Relaxed structures from a DFT study of Sc on Al's site next to interstitial N in AlN (P63mc)

They can include metastable forms and reference structures, such as a clean host or a free molecule. Learned potentials proposed many of the starting structures, and made any amorphous part.

A periodic cell (Al149N151Sc, charge +1, net moment 2 μB), relaxed in DD-r2SCAN (23.6% exact exchange):
301
Lattice="15.468 0 0 -7.734 13.3956 0 0 0 14.8518" pbc="T T T"
Al 6.19 7.144 0
Al 9.277 7.144 0
Al -4.66 9.825 0
Al 4.659 9.825 0
Al -6.191 12.502 0
Al 6.189 12.502 0
N -0.001 6.906 1.788
N -1.714 9.933 1.833
N 1.712 9.933 1.833
N -0.001 1.77 1.889
N 3.09 1.781 1.883
N 6.185 1.797 1.89
N 9.282 1.797 1.89
N 12.377 1.781 1.883
N -1.566 4.409 1.882
N 1.565 4.409 1.882
N 4.64 4.468 1.891
N 7.733 4.47 1.889
N 10.827 4.468 1.891
N -3.082 7.147 1.898
N 3.081 7.147 1.898
N 6.186 7.144 1.892
N 9.28 7.144 1.892
N -4.677 9.827 1.893
N 4.676 9.827 1.893
N 7.733 9.823 1.889
N -6.193 12.501 1.89
N -3.122 12.543 1.883
N -0.001 12.512 1.894
N 3.121 12.543 1.883
N 6.192 12.501 1.89
Sc -0.001 8.909 2.076
Al 1.547 0.888 2.471
Al 4.633 0.916 2.473
Al 7.733 0.913 2.474
Al 10.834 0.916 2.473
Al 13.919 0.888 2.471
Al -0.001 3.548 2.467
Al 3.108 3.551 2.471
Al 6.189 3.581 2.474
Al 9.277 3.581 2.474
Al 12.359 3.551 2.471
Al -1.565 6.177 2.463
Al 1.563 6.177 2.463
Al 4.641 6.251 2.475
Al 7.733 6.251 2.475
Al 10.826 6.251 2.475
Al -3.141 8.942 2.47
Al 3.139 8.942 2.47
Al 6.202 8.928 2.475
Al 9.264 8.928 2.475
Al -4.648 11.617 2.47
Al 4.647 11.617 2.47
Al 7.733 11.608 2.472
Al -1.585 11.673 2.471
Al 1.583 11.673 2.471
N -0.001 8.327 4.132
N 1.549 0.886 4.367
N 4.633 0.928 4.365
N 7.733 0.928 4.366
N 10.833 0.928 4.365
N 13.917 0.886 4.367
N -0.001 3.549 4.37
N 3.118 3.546 4.363
N 12.349 3.546 4.363
N 6.189 3.588 4.365
N 9.277 3.588 4.365
N -1.592 6.145 4.367
N 1.591 6.145 4.367
N 4.635 6.26 4.369
N 7.733 6.257 4.366
N 10.831 6.26 4.369
N -3.087 8.943 4.373
N 3.086 8.943 4.373
N 6.192 8.928 4.368
N 9.275 8.928 4.368
N -0.001 9.534 4.439
N -4.641 11.613 4.37
N 4.64 11.613 4.37
N 7.733 11.605 4.366
N -1.593 11.725 4.367
N 1.591 11.725 4.367
Al -0.001 1.763 4.952
Al 3.091 1.782 4.958
Al 6.184 1.809 4.951
Al 9.283 1.809 4.951
Al 12.376 1.782 4.958
Al -1.582 4.381 4.959
Al 1.58 4.381 4.959
Al 4.643 4.469 4.95
Al 7.733 4.474 4.952
Al 10.823 4.469 4.95
Al -0.001 6.753 5.043
Al -3.086 7.135 4.958
Al 3.085 7.135 4.958
Al 6.188 7.143 4.952
Al 9.279 7.143 4.952
Al -4.668 9.826 4.954
Al 4.667 9.826 4.954
Al 7.733 9.823 4.954
Al -1.739 10.023 5.028
Al 1.738 10.023 5.028
Al -6.194 12.499 4.951
Al 6.193 12.499 4.951
Al -3.135 12.57 4.961
Al -0.001 12.555 4.956
Al 3.133 12.57 4.961
N -0.001 1.777 6.842
N 3.09 1.785 6.847
N 6.184 1.793 6.843
N 9.282 1.793 6.843
N 12.377 1.785 6.847
N -1.547 4.454 6.849
N 1.546 4.454 6.849
N 4.637 4.468 6.841
N 7.733 4.47 6.842
N 10.83 4.468 6.841
N -3.087 7.147 6.85
N 3.085 7.147 6.85
N 6.185 7.146 6.842
N 9.281 7.146 6.842
N -4.639 9.824 6.843
N 4.638 9.824 6.843
N 7.733 9.823 6.843
N -6.189 12.5 6.841
N 6.188 12.5 6.841
N -0.001 7.12 6.854
N -1.561 9.842 6.863
N 1.559 9.842 6.863
N -3.099 12.512 6.851
N -0.001 12.511 6.85
N 3.098 12.512 6.851
Al 1.546 0.888 7.431
Al 4.639 0.904 7.436
Al 7.733 0.91 7.429
Al 10.827 0.904 7.436
Al 13.921 0.888 7.431
Al -0.001 3.557 7.434
Al 3.099 3.567 7.435
Al 6.187 3.579 7.428
Al 9.279 3.579 7.428
Al 12.367 3.567 7.435
Al 4.643 6.251 7.426
Al 7.733 6.254 7.428
Al 10.823 6.251 7.426
Al -0.001 8.933 7.425
Al 6.19 8.93 7.429
Al 9.277 8.93 7.429
Al -4.646 11.613 7.432
Al 4.644 11.613 7.432
Al 7.733 11.609 7.429
Al -1.564 6.235 7.458
Al 1.563 6.235 7.458
Al -3.106 8.927 7.45
Al 3.105 8.927 7.45
Al -1.549 11.638 7.459
Al 1.548 11.638 7.459
N 1.546 0.891 9.318
N 4.641 0.896 9.321
N 7.733 0.899 9.317
N 10.825 0.896 9.321
N 13.92 0.891 9.318
N -0.001 3.567 9.319
N 3.095 3.572 9.32
N 6.187 3.576 9.316
N 9.28 3.576 9.316
N 12.371 3.572 9.32
N -1.546 6.25 9.337
N 1.544 6.25 9.337
N 4.64 6.252 9.314
N 7.733 6.254 9.316
N 10.826 6.252 9.314
N -3.091 8.933 9.333
N -0.001 8.929 9.315
N 3.09 8.933 9.333
N 6.186 8.931 9.317
N 9.281 8.931 9.317
N -4.642 11.61 9.318
N -1.547 11.611 9.338
N 1.545 11.611 9.338
N 4.64 11.61 9.318
N 7.733 11.609 9.317
Al -0.001 1.78 9.905
Al 3.092 1.785 9.904
Al 6.187 1.793 9.904
Al 9.28 1.793 9.904
Al 12.375 1.785 9.904
Al -1.548 4.454 9.905
Al 1.546 4.454 9.905
Al 4.642 4.467 9.903
Al 7.733 4.469 9.902
Al 10.825 4.467 9.903
Al -3.102 7.142 9.907
Al -0.001 7.148 9.923
Al 3.1 7.142 9.907
Al 6.188 7.145 9.902
Al 9.279 7.145 9.902
Al -4.647 9.827 9.905
Al -1.543 9.823 9.921
Al 1.542 9.823 9.921
Al 4.645 9.827 9.905
Al 7.733 9.824 9.902
Al -6.19 12.502 9.904
Al -3.102 12.508 9.907
Al -0.001 12.516 9.911
Al 3.1 12.508 9.907
Al 6.188 12.502 9.904
N -0.001 1.782 11.792
N 3.091 1.785 11.79
N 6.187 1.79 11.792
N 9.28 1.79 11.792
N 12.375 1.785 11.79
N -1.547 4.456 11.787
N 1.546 4.456 11.787
N 4.64 4.467 11.791
N 7.733 4.468 11.791
N 10.826 4.467 11.791
N -3.102 7.142 11.788
N 3.1 7.142 11.788
N 6.187 7.145 11.791
N 9.28 7.145 11.791
N -0.001 7.152 11.826
N -4.645 9.826 11.79
N -1.539 9.82 11.825
N 1.537 9.82 11.825
N 4.644 9.826 11.79
N 7.733 9.824 11.79
N -6.189 12.501 11.793
N -3.1 12.506 11.791
N -0.001 12.514 11.792
N 3.099 12.506 11.791
N 6.187 12.501 11.793
Al 1.546 0.891 12.376
Al 4.639 0.899 12.374
Al 7.733 0.904 12.38
Al 10.827 0.899 12.374
Al 13.92 0.891 12.376
Al -0.001 3.565 12.375
Al 3.097 3.568 12.373
Al 6.188 3.576 12.377
Al 9.279 3.576 12.377
Al 12.37 3.568 12.373
Al -1.564 6.237 12.36
Al 1.563 6.237 12.36
Al 4.646 6.249 12.379
Al 10.821 6.249 12.379
Al 7.733 6.252 12.377
Al -3.109 8.925 12.367
Al -0.001 8.93 12.432
Al 3.108 8.925 12.367
Al 6.19 8.93 12.375
Al 9.276 8.93 12.375
Al -4.644 11.611 12.378
Al -1.549 11.629 12.366
Al 1.548 11.629 12.366
Al 4.643 11.611 12.378
Al 7.733 11.609 12.377
N -1.577 6.224 14.237
N 1.575 6.224 14.237
N -1.553 11.642 14.248
N 1.551 11.642 14.248
N 1.547 0.89 14.265
N 4.64 0.903 14.26
N 7.733 0.904 14.269
N 10.826 0.903 14.26
N 13.92 0.89 14.265
N -0.001 3.566 14.264
N 3.102 3.565 14.26
N 6.188 3.577 14.266
N 9.278 3.577 14.266
N 12.365 3.565 14.26
N 4.644 6.251 14.27
N 7.733 6.253 14.267
N 10.823 6.251 14.27
N -3.121 8.921 14.25
N 3.119 8.921 14.25
N 6.193 8.928 14.264
N 9.274 8.928 14.264
N -4.642 11.609 14.268
N 4.64 11.609 14.268
N 7.733 11.608 14.267
N -0.001 8.927 14.409
Al -0.001 1.778 14.85
Al 3.092 1.784 14.846
Al 6.185 1.794 14.85
Al 9.282 1.794 14.85
Al 12.374 1.784 14.846
Al -1.557 4.44 14.845
Al 1.556 4.44 14.845
Al 4.642 4.464 14.85
Al 7.733 4.468 14.85
Al 10.825 4.464 14.85
Al -0.001 7.033 14.785
Al -3.099 7.139 14.847
Al 3.098 7.139 14.847
Al -1.629 9.876 14.807
Al 1.628 9.876 14.807
Al -3.107 12.523 14.848
Al -0.001 12.518 14.847
Al 3.105 12.523 14.848
Al 7.733 9.823 14.85

A periodic cell (Al149N151Sc, net moment 1 μB), relaxed in DD-r2SCAN (23.6% exact exchange):
301
Lattice="15.468 0 0 -7.734 13.3956 0 0 0 14.8518" pbc="T T T"
Al -0.001 1.784 0.001
Al 6.185 1.789 0
Al 9.281 1.789 0
Al -1.554 4.455 -0.001
Al 1.553 4.454 -0.001
Al 4.641 4.464 0
Al 7.734 4.466 0
Al 10.826 4.465 0.001
Al 6.188 7.144 0
Al 9.278 7.144 0.001
Al -4.654 9.824 -0.001
Al 4.653 9.823 -0.001
Al -6.19 12.504 0.001
Al -3.101 12.515 -0.001
Al 3.098 12.515 -0.001
Al 6.187 12.503 -0.001
N -0.003 6.928 1.799
N -1.736 9.931 1.799
N 1.737 9.934 1.809
N -0.002 1.778 1.89
N 3.089 1.784 1.884
N 6.187 1.791 1.892
N 9.28 1.792 1.892
N 12.375 1.786 1.888
N -1.565 4.424 1.89
N 1.566 4.421 1.883
N 4.644 4.464 1.892
N 7.735 4.467 1.89
N 10.826 4.467 1.893
N -3.088 7.149 1.897
N 3.09 7.144 1.896
N 6.191 7.143 1.892
N 9.281 7.143 1.893
N -4.686 9.83 1.89
N 4.685 9.827 1.887
N 7.734 9.826 1.888
N -6.196 12.507 1.89
N -3.123 12.542 1.883
N -0.003 12.501 1.896
N 3.118 12.541 1.887
N 6.191 12.506 1.889
Sc 0.023 8.945 2.259
Al 1.546 0.894 2.472
Al 4.632 0.911 2.475
Al 7.733 0.898 2.476
Al 10.833 0.91 2.477
Al 13.92 0.893 2.472
Al 0.003 3.561 2.469
Al 3.104 3.557 2.475
Al 6.191 3.575 2.476
Al 9.279 3.576 2.476
Al 12.364 3.56 2.475
Al -1.551 6.203 2.464
Al 1.555 6.2 2.481
Al 4.643 6.249 2.476
Al 7.736 6.249 2.476
Al 10.83 6.254 2.477
Al 3.145 8.94 2.475
Al 6.204 8.928 2.477
Al 9.264 8.929 2.475
Al -3.139 8.953 2.464
Al -4.649 11.619 2.469
Al -1.588 11.643 2.481
Al 4.647 11.614 2.469
Al 7.732 11.61 2.472
Al 1.579 11.651 2.475
N 0.488 8.443 4.219
N -0.182 9.597 4.219
N 1.544 0.892 4.368
N 4.627 0.933 4.366
N 7.738 0.908 4.368
N 10.835 0.914 4.369
N 13.918 0.892 4.366
N 3.12 3.542 4.366
N 0 3.556 4.371
N 6.196 3.578 4.367
N 9.285 3.581 4.367
N 12.368 3.568 4.368
N 1.622 6.119 4.375
N -1.539 6.228 4.373
N 4.655 6.249 4.368
N 7.743 6.252 4.367
N 10.841 6.26 4.371
N 3.161 8.939 4.371
N 6.208 8.928 4.369
N 9.273 8.928 4.368
N -3.111 8.951 4.373
N -4.655 11.619 4.371
N 4.65 11.616 4.367
N 7.731 11.609 4.366
N -1.625 11.742 4.375
N 1.586 11.664 4.371
Al 6.187 1.795 4.949
Al 9.283 1.796 4.95
Al 4.648 4.462 4.949
Al 3.101 7.133 4.945
Al 6.196 7.143 4.95
Al -0.007 12.516 4.945
Al -0.005 1.775 4.952
Al 3.089 1.784 4.959
Al 12.377 1.789 4.955
Al -1.556 4.435 4.953
Al 1.582 4.385 4.964
Al 7.738 4.469 4.951
Al 10.829 4.471 4.951
Al 0.073 6.884 5.031
Al 9.286 7.144 4.951
Al -3.077 7.155 4.956
Al -4.673 9.832 4.953
Al 4.682 9.832 4.957
Al 7.737 9.826 4.955
Al 1.662 9.89 4.966
Al -1.737 10.019 5.031
Al -6.201 12.506 4.952
Al 3.121 12.535 4.957
Al 6.191 12.506 4.95
Al -3.147 12.574 4.964
N -0.003 1.781 6.844
N 3.088 1.784 6.85
N 6.185 1.788 6.843
N 9.281 1.789 6.842
N 12.375 1.786 6.845
N -1.548 4.459 6.846
N 4.64 4.463 6.843
N 7.735 4.467 6.843
N 10.828 4.467 6.842
N -3.09 7.148 6.85
N 3.091 7.141 6.844
N 6.189 7.145 6.842
N 9.282 7.146 6.842
N -4.648 9.827 6.846
N 1.543 9.822 6.831
N 4.644 9.826 6.848
N 7.733 9.826 6.845
N -6.194 12.504 6.844
N -0.005 12.503 6.844
N 3.097 12.506 6.848
N 6.187 12.503 6.842
N 1.549 4.447 6.857
N -0.001 7.113 6.875
N -1.575 9.84 6.875
N -3.109 12.515 6.857
Al 1.543 0.892 7.431
Al 4.637 0.903 7.437
Al 7.734 0.898 7.422
Al 10.826 0.897 7.429
Al 13.919 0.891 7.43
Al -0.002 3.562 7.433
Al 3.1 3.566 7.437
Al 6.189 3.574 7.426
Al 9.281 3.574 7.426
Al 12.37 3.569 7.429
Al -1.559 6.238 7.45
Al 4.644 6.25 7.422
Al 7.735 6.252 7.426
Al 10.825 6.251 7.425
Al -3.112 8.928 7.45
Al -0.009 8.926 7.415
Al 3.096 8.926 7.426
Al 6.189 8.929 7.429
Al 9.275 8.93 7.429
Al -4.651 11.614 7.433
Al 1.544 11.615 7.426
Al 4.643 11.612 7.429
Al 7.73 11.61 7.43
Al 1.563 6.233 7.452
Al -1.556 11.634 7.452
N 1.544 0.893 9.32
N 4.64 0.898 9.322
N 7.733 0.896 9.312
N 10.825 0.895 9.317
N 13.919 0.892 9.319
N -0.003 3.568 9.32
N 3.096 3.571 9.322
N 6.188 3.574 9.317
N 9.28 3.573 9.316
N 12.371 3.571 9.317
N -1.55 6.248 9.333
N 1.547 6.247 9.333
N 4.642 6.25 9.312
N 7.734 6.251 9.316
N 10.824 6.25 9.314
N -3.099 8.93 9.333
N -0.004 8.929 9.309
N 3.089 8.932 9.317
N 6.186 8.929 9.317
N 9.277 8.93 9.317
N -4.646 11.611 9.32
N -1.551 11.614 9.333
N 1.544 11.606 9.317
N 4.64 11.611 9.316
N 7.731 11.61 9.319
Al -0.003 1.783 9.906
Al 3.091 1.786 9.906
Al 6.188 1.789 9.903
Al 9.279 1.788 9.901
Al 12.372 1.785 9.902
Al -1.549 4.457 9.905
Al 1.546 4.456 9.904
Al 4.642 4.466 9.903
Al 7.734 4.466 9.902
Al 10.825 4.465 9.902
Al -3.102 7.14 9.905
Al -0.002 7.147 9.91
Al 3.099 7.143 9.899
Al 6.187 7.143 9.901
Al 9.279 7.144 9.902
Al -4.649 9.827 9.905
Al -1.547 9.823 9.91
Al 1.54 9.821 9.907
Al 4.641 9.825 9.896
Al 7.731 9.824 9.902
Al -6.192 12.503 9.906
Al -3.102 12.508 9.904
Al 0.001 12.51 9.899
Al 3.094 12.504 9.896
Al 6.185 12.503 9.904
N -0.002 1.784 11.793
N 3.091 1.785 11.792
N 6.187 1.788 11.791
N 9.279 1.788 11.79
N 12.373 1.786 11.79
N -1.549 4.458 11.788
N 1.545 4.458 11.788
N 4.641 4.466 11.791
N 7.734 4.466 11.792
N 10.826 4.465 11.791
N -3.102 7.14 11.785
N 3.1 7.142 11.781
N 6.187 7.143 11.79
N 9.279 7.144 11.791
N -0.001 7.15 11.807
N -4.649 9.827 11.788
N -1.543 9.821 11.807
N 1.541 9.821 11.805
N 4.643 9.826 11.783
N 7.732 9.824 11.79
N -6.191 12.503 11.793
N -3.102 12.507 11.788
N 0 12.511 11.781
N 3.096 12.505 11.783
N 6.186 12.503 11.793
Al 1.545 0.893 12.378
Al 4.639 0.897 12.375
Al 7.733 0.897 12.378
Al 10.826 0.895 12.373
Al 13.919 0.893 12.377
Al -0.001 3.569 12.378
Al 3.095 3.571 12.375
Al 6.187 3.573 12.378
Al 9.279 3.573 12.377
Al 12.371 3.57 12.376
Al -1.559 6.243 12.362
Al 1.557 6.244 12.361
Al 10.823 6.25 12.38
Al 4.643 6.25 12.378
Al 7.733 6.251 12.377
Al -3.107 8.925 12.362
Al -0.001 8.931 12.415
Al 3.104 8.925 12.362
Al 6.187 8.93 12.373
Al 9.276 8.93 12.376
Al -4.644 11.611 12.378
Al -1.549 11.624 12.361
Al 1.546 11.623 12.362
Al 4.639 11.61 12.374
Al 7.732 11.609 12.377
N -1.571 6.233 14.239
N 1.568 6.234 14.238
N -3.122 8.92 14.239
N 3.119 8.92 14.241
N -1.552 11.638 14.238
N 1.55 11.638 14.241
N 1.545 0.893 14.266
N 4.639 0.901 14.261
N 7.733 0.898 14.269
N 10.827 0.9 14.261
N 13.919 0.893 14.266
N -0.002 3.571 14.267
N 3.099 3.568 14.261
N 6.188 3.574 14.267
N 9.279 3.574 14.267
N 12.368 3.568 14.264
N 4.644 6.25 14.269
N 10.823 6.25 14.27
N 7.734 6.251 14.267
N 6.192 8.928 14.261
N 9.273 8.928 14.264
N -4.644 11.611 14.267
N 4.639 11.61 14.264
N 7.732 11.609 14.266
N 0.001 8.932 14.352
Al 3.092 1.786 14.849
Al -3.096 7.144 14.848
Al -0.001 7.072 14.81
Al 3.094 7.142 14.85
Al -1.611 9.86 14.81
Al 1.61 9.861 14.809
Al -0.003 12.506 14.85
Al 12.373 1.786 14.85
Al 7.732 9.824 14.85

A periodic cell (Al149N151Sc, charge -1), relaxed in DD-r2SCAN (23.6% exact exchange):
301
Lattice="15.468 0 0 -7.734 13.3956 0 0 0 14.8518" pbc="T T T"
Al -0.001 1.786 0.001
Al 6.186 1.786 0.002
Al 9.28 1.784 0.002
Al 12.372 1.785 -0.001
Al -1.553 4.458 -0.001
Al 1.551 4.461 0
Al 4.639 4.466 0.002
Al 7.732 4.465 0.002
Al 10.824 4.463 0.002
Al 3.089 7.147 0.003
Al 6.184 7.146 0.002
Al 9.277 7.144 0.002
Al -4.65 9.823 -0.001
Al 4.646 9.824 -0.001
Al 7.731 9.823 -0.001
Al -6.188 12.504 0.001
Al -3.096 12.51 0
Al -0.001 12.499 0.003
Al 3.096 12.509 -0.001
Al 6.186 12.503 -0.001
N -0.009 6.931 1.803
N -1.737 9.924 1.803
N 1.723 9.926 1.82
N 0 1.78 1.889
N 3.091 1.785 1.884
N 6.188 1.79 1.893
N 9.28 1.788 1.893
N 12.376 1.786 1.886
N -1.567 4.421 1.888
N 1.565 4.424 1.882
N 4.643 4.465 1.893
N 7.733 4.466 1.891
N 10.823 4.464 1.893
N -3.095 7.144 1.894
N 3.088 7.147 1.897
N 6.188 7.144 1.893
N 9.276 7.142 1.893
N -4.689 9.829 1.888
N 4.686 9.832 1.88
N 7.734 9.827 1.886
N -6.193 12.508 1.89
N -3.121 12.54 1.882
N -0.002 12.498 1.897
N 3.123 12.54 1.88
N 6.196 12.509 1.887
Sc 0.013 8.939 2.396
Al 1.548 0.895 2.473
Al 4.633 0.907 2.477
Al 7.733 0.889 2.483
Al 10.835 0.904 2.48
Al 13.921 0.894 2.473
Al 0.004 3.565 2.471
Al 3.102 3.56 2.477
Al 6.188 3.574 2.479
Al 9.277 3.572 2.478
Al 12.363 3.559 2.477
Al -1.553 6.203 2.466
Al 1.547 6.21 2.492
Al 7.731 6.249 2.478
Al 4.636 6.254 2.483
Al 10.826 6.252 2.478
Al 3.14 8.947 2.494
Al 6.2 8.933 2.48
Al 9.263 8.929 2.477
Al -3.14 8.951 2.466
Al -4.645 11.618 2.471
Al -1.583 11.632 2.492
Al 1.584 11.643 2.494
Al 4.649 11.615 2.472
Al 7.734 11.611 2.473
N 0.579 8.42 4.284
N -0.153 9.688 4.284
N 1.546 0.893 4.37
N 4.624 0.933 4.367
N 7.738 0.899 4.371
N 10.847 0.926 4.37
N 13.925 0.898 4.367
N 3.12 3.539 4.367
N -0.002 3.554 4.371
N 6.192 3.576 4.369
N 9.28 3.576 4.369
N 12.366 3.568 4.368
N 1.622 6.102 4.376
N -1.56 6.213 4.37
N 4.647 6.253 4.371
N 7.737 6.25 4.369
N 10.83 6.254 4.37
N -3.134 8.939 4.37
N 6.224 8.932 4.37
N 9.272 8.927 4.368
N 3.217 8.964 4.371
N -4.658 11.619 4.371
N 4.676 11.631 4.367
N 7.739 11.612 4.367
N 1.636 11.701 4.371
N -1.639 11.751 4.376
Al 6.19 1.787 4.948
Al 9.284 1.785 4.948
Al 4.642 4.469 4.949
Al 6.187 7.149 4.948
Al 3.075 7.168 4.932
Al 1.6 9.855 4.913
Al 0.011 12.476 4.932
Al -0.001 1.778 4.953
Al 3.091 1.786 4.96
Al 12.382 1.793 4.957
Al -1.558 4.435 4.954
Al 1.58 4.386 4.966
Al 7.734 4.466 4.951
Al 10.826 4.467 4.951
Al 0.057 6.908 5.003
Al 9.28 7.143 4.951
Al -3.085 7.15 4.953
Al -4.673 9.83 4.954
Al 4.697 9.847 4.96
Al 7.743 9.828 4.957
Al -1.724 9.993 5.004
Al -6.196 12.507 4.953
Al 3.141 12.541 4.96
Al 6.203 12.513 4.953
Al -3.146 12.572 4.966
N -0.001 1.782 6.846
N 6.185 1.787 6.843
N 9.283 1.787 6.842
N 12.379 1.788 6.848
N -1.551 4.454 6.848
N 4.639 4.464 6.843
N 7.734 4.466 6.843
N 10.826 4.464 6.843
N -3.098 7.143 6.849
N 3.087 7.146 6.839
N 6.188 7.147 6.842
N 9.278 7.145 6.843
N -4.653 9.827 6.848
N 1.555 9.829 6.83
N 7.737 9.828 6.848
N -6.192 12.506 6.846
N -0.003 12.498 6.839
N 6.196 12.508 6.846
N 3.089 1.785 6.852
N 1.549 4.443 6.86
N -0.012 7.102 6.872
N -1.59 9.836 6.872
N 4.658 9.834 6.855
N -3.113 12.517 6.86
N 3.111 12.514 6.855
Al 1.545 0.893 7.433
Al 4.638 0.902 7.437
Al 7.734 0.889 7.414
Al 10.829 0.897 7.43
Al 13.922 0.894 7.432
Al -0.002 3.565 7.433
Al 3.099 3.567 7.437
Al 6.187 3.573 7.424
Al 9.278 3.571 7.425
Al 12.369 3.569 7.431
Al -1.561 6.238 7.444
Al 1.556 6.239 7.436
Al 10.822 6.249 7.424
Al 4.636 6.255 7.414
Al 7.731 6.251 7.425
Al -3.113 8.926 7.444
Al -0.003 8.93 7.376
Al 3.094 8.937 7.406
Al 6.191 8.931 7.43
Al 9.275 8.929 7.431
Al -4.649 11.613 7.433
Al -1.554 11.625 7.436
Al 1.552 11.608 7.406
Al 4.649 11.615 7.432
Al 7.734 11.612 7.432
N 1.545 0.893 9.323
N 4.639 0.898 9.324
N 7.733 0.896 9.308
N 10.826 0.897 9.319
N 13.92 0.894 9.322
N -0.004 3.568 9.321
N 3.096 3.57 9.324
N 6.187 3.573 9.316
N 9.278 3.572 9.316
N 12.369 3.571 9.319
N -1.556 6.245 9.33
N 1.548 6.247 9.324
N 10.82 6.248 9.315
N 4.641 6.25 9.308
N 7.732 6.25 9.316
N -3.104 8.927 9.33
N -0.005 8.929 9.291
N 3.094 8.932 9.308
N 6.189 8.928 9.319
N 9.276 8.928 9.319
N -4.646 11.61 9.321
N -1.551 11.614 9.324
N 1.547 11.61 9.308
N 4.645 11.613 9.32
N 7.733 11.61 9.322
Al -0.002 1.785 9.907
Al 3.093 1.787 9.906
Al 6.189 1.787 9.9
Al 9.277 1.786 9.899
Al 12.372 1.785 9.903
Al -1.55 4.459 9.904
Al 1.546 4.461 9.9
Al 4.642 4.468 9.9
Al 7.732 4.465 9.901
Al 10.823 4.464 9.902
Al -3.103 7.14 9.902
Al -0.003 7.15 9.892
Al 3.096 7.147 9.89
Al 6.184 7.143 9.899
Al 9.277 7.142 9.902
Al -4.648 9.825 9.904
Al -1.544 9.82 9.892
Al 1.54 9.821 9.885
Al 4.639 9.824 9.892
Al 7.732 9.823 9.903
Al -6.19 12.503 9.907
Al -3.098 12.505 9.9
Al 0.002 12.505 9.89
Al 3.093 12.503 9.892
Al 6.187 12.503 9.905
N -0.001 1.785 11.794
N 3.092 1.786 11.793
N 6.188 1.788 11.79
N 9.278 1.787 11.789
N 12.373 1.786 11.791
N -1.55 4.458 11.788
N 1.545 4.459 11.786
N 4.641 4.466 11.79
N 7.732 4.465 11.792
N 10.824 4.464 11.792
N -3.104 7.139 11.783
N -0.003 7.149 11.792
N 3.098 7.143 11.775
N 6.186 7.143 11.789
N 9.277 7.143 11.792
N -4.649 9.826 11.788
N -1.545 9.82 11.792
N 1.541 9.821 11.787
N 4.642 9.825 11.78
N 7.732 9.824 11.791
N -6.19 12.504 11.794
N -3.1 12.506 11.786
N 0 12.509 11.775
N 3.095 12.505 11.78
N 6.188 12.504 11.793
Al 1.546 0.893 12.379
Al 4.64 0.894 12.375
Al 7.733 0.892 12.378
Al 10.825 0.893 12.372
Al 13.919 0.893 12.378
Al -0.001 3.572 12.377
Al 3.094 3.573 12.375
Al 6.186 3.572 12.378
Al 9.278 3.571 12.378
Al 12.371 3.57 12.377
Al -1.556 6.247 12.361
Al 1.553 6.249 12.359
Al 10.823 6.249 12.38
Al 4.638 6.252 12.378
Al 7.73 6.251 12.378
Al -3.103 8.926 12.361
Al -0.001 8.931 12.399
Al 3.098 8.927 12.359
Al 6.185 8.93 12.372
Al 9.277 8.93 12.377
Al -4.642 11.61 12.377
Al -1.547 11.618 12.359
Al 1.545 11.616 12.359
Al 4.638 11.609 12.371
Al 7.732 11.609 12.378
N -1.569 6.236 14.237
N 1.564 6.239 14.236
N -3.119 8.92 14.237
N 3.112 8.923 14.238
N -1.55 11.632 14.236
N 1.549 11.631 14.238
N 1.546 0.893 14.266
N 4.64 0.899 14.26
N 7.733 0.895 14.268
N 10.826 0.899 14.259
N 13.92 0.894 14.266
N -0.002 3.571 14.265
N 3.098 3.57 14.26
N 6.187 3.573 14.267
N 9.277 3.572 14.268
N 12.367 3.568 14.263
N 10.82 6.248 14.269
N 4.64 6.251 14.268
N 7.731 6.25 14.268
N -0.001 8.931 14.319
N 6.191 8.928 14.259
N 9.273 8.927 14.263
N -4.643 11.61 14.265
N 4.641 11.611 14.259
N 7.733 11.61 14.266
Al 3.094 1.787 14.85
Al -3.095 7.144 14.847
Al -0.003 7.09 14.822
Al -1.596 9.85 14.822
Al 1.592 9.85 14.828
